Computed values

LAK on r2SCAN geometries run on a-InGaZnO₄ (low density, 4.75 g/cc), O atom (bonded to 2 In and 1 Zn; 3.89 Å from the defect) at an O vacancy holding one H (charge +1; as H on metal; the missing O was bonded to 2 In and 1 Ga; nearest metals Ga at 1.7 Å, In at 2.1 Å, Zn at 3.3 Å, In at 3.4 Å and In at 3.6 Å) (remark: such values missed their lab check; a learned potential made the glass; includes a lasting rearrangement of the glass) finished: ¹⁷O quadrupolar coupling constant C_Q = 5.09 MHz